DFT results

We ran r²SCAN+U shifted to the HSE06 gap on Ca1 Fe1 O7 P2 in P$\bar{1}$ and found that its refractive index n (λ → ∞) is 1.70, its electronic contribution to the dielectric constant is 2.89, its refractive index at a wavelength of 589 nm is 1.72, its birefringence Δn at long wavelengths is 0.028, its birefringence at a wavelength of 589 nm is 0.030 and its reciprocal dispersive power is 64. When Cl2 O2 W1 in Pmc2$_1$ is calculated with r²SCAN+rVV10 shifted to the HSE06 gap, the refractive index n (λ → ∞) is 2.03, the electronic contribution to the dielectric constant is 4.12, the refractive index at a wavelength of 589 nm is 2.15, the birefringence Δn at long wavelengths is 0.239, the birefringence at a wavelength of 589 nm is 0.318 and the reciprocal dispersive power is 11. We ran r²SCAN+rVV10 shifted to the HSE06 gap on Br4 Rb2 Se1 in I4/mmm and found that its refractive index n (λ → ∞) is 1.97, its electronic contribution to the dielectric constant is 3.88, its refractive index at a wavelength of 589 nm is 2.08, its birefringence Δn at long wavelengths is 0.499, its birefringence at a wavelength of 589 nm is 0.620 and its reciprocal dispersive power is 11. We ran r²SCAN+U shifted to the HSE06 gap on alpha-NiMoO$_4$ and found that its refractive index n (λ → ∞) is 2.21, its electronic contribution to the dielectric constant is 4.90, its refractive index at a wavelength of 589 nm is 2.30, its birefringence Δn at long wavelengths is 0.014, its birefringence at a wavelength of 589 nm is 0.017 and its reciprocal dispersive power is 20. We ran r²SCAN+rVV10 shifted to the HSE06 gap on Br6 Cs2 Ir1 Tl1 in Fm$\bar{3}$m and found that its refractive index n (λ → ∞) is 2.14, its electronic contribution to the dielectric constant is 4.56, its refractive index at a wavelength of 589 nm is 2.28, its reciprocal dispersive power is 8.7, its lowest photon energy with direct absorption coefficient α$_{dir}$ ≥ 1 μm⁻¹ is 2.86 eV and its theoretical energy difference ΔE (absorption onset minus band gap) is 0.13 eV. We ran r²SCAN shifted to the HSE06 gap on Ba1 N6 Pu2 Sr3 in C2/m and found that its refractive index n (λ → ∞) is 2.69, its electronic contribution to the dielectric constant is 7.22, its refractive index at a wavelength of 589 nm is 2.83, its birefringence Δn at long wavelengths is 0.549, its birefringence at a wavelength of 589 nm is 0.873 and its lowest photon energy with direct absorption coefficient α$_{dir}$ ≥ 1 μm⁻¹ is 1.55 eV. We ran r²SCAN shifted to the HSE06 gap on KGaH2 in Cmcm and found that its refractive index n (λ → ∞) is 2.27, its electronic contribution to the dielectric constant is 5.14, its refractive index at a wavelength of 589 nm is 3.13, its birefringence Δn at long wavelengths is 0.881, its birefringence at a wavelength of 589 nm is 2.632 and its lowest photon energy with direct absorption coefficient α$_{dir}$ ≥ 1 μm⁻¹ is 1.81 eV. We ran r²SCAN+U shifted to the HSE06 gap on Cr2 Cu1 Ni1 O8 in C2/m and found that its refractive index n (λ → ∞) is 2.27, its electronic contribution to the dielectric constant is 5.17, its refractive index at a wavelength of 589 nm is 2.39, its birefringence Δn at long wavelengths is 0.087, its birefringence at a wavelength of 589 nm is 0.112 and its lowest photon energy with direct absorption coefficient α$_{dir}$ ≥ 1 μm⁻¹ is 2.79 eV. When H4 Ni1 Sr2 in Pmmn is calculated with r²SCAN shifted to the HSE06 gap, the refractive index n (λ → ∞) is 2.37, the electronic contribution to the dielectric constant is 5.61, the refractive index at a wavelength of 589 nm is 2.59, the birefringence Δn at long wavelengths is 0.265, the birefringence at a wavelength of 589 nm is 0.016 and the lowest photon energy with direct absorption coefficient α$_{dir}$ ≥ 1 μm⁻¹ is 1.58 eV. We ran r²SCAN shifted to the HSE06 gap on H3 La2 O9 P3 in Pnma and found that its refractive index n (λ → ∞) is 1.69, its electronic contribution to the dielectric constant is 2.86, its refractive index at a wavelength of 589 nm is 1.71, its birefringence Δn at long wavelengths is 0.018, its birefringence at a wavelength of 589 nm is 0.019 and its reciprocal dispersive power is 68. We ran r²SCAN+rVV10 shifted to the HSE06 gap on RbSnBr2Cl in I4/mcm and found that its refractive index n (λ → ∞) is 2.23, its electronic contribution to the dielectric constant is 4.98, its refractive index at a wavelength of 589 nm is 2.49, its birefringence Δn at long wavelengths is 0.080, its birefringence at a wavelength of 589 nm is 0.136 and its lowest photon energy with direct absorption coefficient α$_{dir}$ ≥ 1 μm⁻¹ is 1.46 eV. We ran r²SCAN+rVV10 shifted to the HSE06 gap on As1 Bi1 Sr3 in Pmmn and found that its refractive index n (λ → ∞) is 2.98, its electronic contribution to the dielectric constant is 8.87, its refractive index at a wavelength of 589 nm is 3.83, its birefringence Δn at long wavelengths is 0.115, its birefringence at a wavelength of 589 nm is 0.677 and its lowest photon energy with direct absorption coefficient α$_{dir}$ ≥ 1 μm⁻¹ is 1.36 eV. We ran r²SCAN+rVV10 shifted to the HSE06 gap on Ga2 P2 Rb2 S9 in Pmn2$_1$ and found that its refractive index n (λ → ∞) is 2.09, its electronic contribution to the dielectric constant is 4.36, its refractive index at a wavelength of 589 nm is 2.17, its birefringence Δn at long wavelengths is 0.046, its birefringence at a wavelength of 589 nm is 0.057 and its reciprocal dispersive power is 19. When B1 Cr1 O3 in R$\bar{3}$c is calculated with r²SCAN+U shifted to the HSE06 gap, the refractive index n (λ → ∞) is 1.97, the electronic contribution to the dielectric constant is 3.90, the refractive index at a wavelength of 589 nm is 2.01, the birefringence Δn at long wavelengths is 0.076, the birefringence at a wavelength of 589 nm is 0.080 and the reciprocal dispersive power is 35. When Pb$_4$(CO$_3$)Cl$_6$·H$_2$O in P2$_1$/m is calculated with r²SCAN shifted to the HSE06 gap with spin–orbit coupling, the refractive index n (λ → ∞) is 2.15, the electronic contribution to the dielectric constant is 4.62, the refractive index at a wavelength of 589 nm is 2.23, the birefringence Δn at long wavelengths is 0.074, the birefringence at a wavelength of 589 nm is 0.083 and the reciprocal dispersive power is 19. In experiments on Ag1 As1 S2 (smithite, C2/c), the refractive index is 3.27 (at 589 nm, uncertainty 0.09, strongly birefringent). In experiments on Ag1 As1 S2 (trechmannite, R-3), the size of the birefringence is 0.05 (at 589 nm). When Ag1 As1 S2 in C2/c is calculated with r²SCAN shifted to the HSE06 gap, the refractive index n (λ → ∞) is 3.36, the electronic contribution to the dielectric constant is 11.3, the refractive index at a wavelength of 589 nm is 4.26, the birefringence Δn at long wavelengths is 1.157, the birefringence at a wavelength of 589 nm is 2.518 and the lowest photon energy with direct absorption coefficient α$_{dir}$ ≥ 1 μm⁻¹ is 1.50 eV.